DFT results

| crystal | space group | case | functional | result |
|---|---|---|---|---|
| CoFe3 (100) surface | P4/nmm | 5.6 Å thick | r2SCAN | mean nearest-neighbour distance 2.385 angstrom; slab thickness between the outermost nuclei 4.197 angstrom; smallest interatomic separation 2.358 angstrom |
| AcCsS2 (11-20) surface | R3m | 8.8 Å thick | HSE06 | mean nearest-neighbour distance 2.974 angstrom; slab thickness between the outermost nuclei 7.278 angstrom; smallest interatomic separation 2.799 angstrom |
| ZrHf2S4Se2 | C2 | sheet, 1-layer | HSE06+D3 | mean nearest-neighbour distance 2.564 angstrom; vertical distance between the top and bottom atoms 3.211 angstrom; a-axis length 6.367 angstrom; unit cell dimension b 11.02 angstrom |
| MgCd2Se3 | P-3m1 | (10-10) surface, 6.8 Å film | HSE06 | mean nearest-neighbour distance 2.551 angstrom; slab thickness between the outermost nuclei 5.391 angstrom; smallest interatomic separation 2.537 angstrom |
| FeSr2O3 (010) surface | Immm | 7.6 Å thick | r2SCAN | mean nearest-neighbour distance 2.123 angstrom; slab thickness between the outermost nuclei 6.176 angstrom; smallest interatomic separation 1.874 angstrom |
| Ru2TiGe (110) surface | Fm-3m | 8.5 Å thick | r2SCAN | mean nearest-neighbour distance 2.546 angstrom; slab thickness between the outermost nuclei 6.600 angstrom; smallest interatomic separation 2.499 angstrom |
| Na2CdGeO4 | I-4 | (100) surface, 12.8 Å film | PBEsol | mean nearest-neighbour distance 1.938 angstrom; slab thickness between the outermost nuclei 12.00 angstrom; smallest interatomic separation 1.718 angstrom |
| CuBaBSe3 (100) surface | C2/m | 5.1 Å thick | PBEsol | mean nearest-neighbour distance 2.221 angstrom; slab thickness between the outermost nuclei 4.210 angstrom; smallest interatomic separation 1.908 angstrom |